Calculated properties

ordered Hf₀.₇₅Ti₀.₂₅S₁.₂₅Se₀.₇₅, ultrathin sheet by r²SCAN-L → ionization energy 5.9 eV